{"formula": "Ba2MoO4", "sg": "I4/mmm", "case": "(001) surface, 20.2 Å film", "xc": "OFR2", "mean density of states in a window of roughly ±0.2 eV centred on E_F [states/eV per atom]": 0.468}